## NWZr [P4/nmm]
DFT (LDA) results
remark: doubtful: it includes the strain energy of another functional's geometry
formation enthalpy: -0.57 eV per atom

## CrMo3 [Fm-3m]
DFT-PBE results
remark: doubtful: it includes the strain energy of another functional's geometry
formation enthalpy: 0.09 eV per atom

## rock-salt scandium monoselenide
PET-OMAD-S (machine-learned potential) results
formation enthalpy: -1.70 eV per atom

## WMoCSi [P3m1]
DFT-r2SCAN results
formation enthalpy: -0.04 eV per atom

## Li3Cu [Pm-3m]
PET-OMAD-S (machine-learned potential) results
formation enthalpy: 0.06 eV per atom

## GaInTe2 [P4/mmm]
MACE-MPA-0 (machine-learned potential) results
formation enthalpy: -0.28 eV per atom

## GeNNaO [R3m]
MS2 results
remark: doubtful: it includes the strain energy of another functional's geometry
formation enthalpy: -0.11 eV per atom

## NNaS3 [R-3c]
DFT-PBEsol results
formation enthalpy: 0.02 eV per atom

## AgCuIrRu [P3m1]
DFT-PBEsol results
formation enthalpy: 0.18 eV per atom

## B2PN [Cm]
AM05 results
remark: doubtful: it includes the strain energy of another functional's geometry
formation enthalpy: -0.46 eV per atom

## B2NAs [P-4m2]
PET-OMat-S (machine-learned potential) results
formation enthalpy: 0.10 eV per atom

## cubic aluminum antimonide
DFT-PBE results
formation enthalpy: -0.20 eV per atom
expt.: formation enthalpy -50.2 kJ/mol (cubic, 298 K)

## AgGa2Ti [I-4m2]
DFT-r2SCAN results
formation enthalpy: -0.15 eV per atom

## B2Co2La [I4/mmm]
optB88-vdW results
formation enthalpy: -0.52 eV per atom

## GaAl2P2Sb [Cm]
DFT-PBEsol results
formation enthalpy: -0.33 eV per atom

## Al4NP3 [R3m]
DFT-r2SCAN results
formation enthalpy: -0.71 eV per atom